First-principles data

With PBE, we obtain for GeWO$_{5}$ (space group Pmc2$_{1}$) a formation energy from the elements of -1.76 eV/atom.